First-principles data

| crystal | symmetry | case | functional | surface energy per unit area [J/m²] |
|---|---|---|---|---|
| CaGa2Si2 | P-3m1 | (01-11) surface | r²SCAN | 0.56 |
| tetragonal MgLi6Te4 | #137 | (201)-oriented surface | r²SCAN | 0.28 |